Simulation summary

Zr₂TiPtS₈ in P2/m (uniaxially strained by +1.2% along [010]) was studied in HSE06+D3, where its maximum distance from Ti to its first-shell neighbors equals 2.458 Å and its mean transverse strain ε_trans equals -0.228 %.